First-principles data

RbCs2NbO4 (I-42m) was studied in DD-r2SCANH, where its calculated direct band gap equals 6.687 eV. Na4OCl2 (I4/mmm) was studied in DFT-PBEsol, where its calculated direct band gap equals 2.095 eV.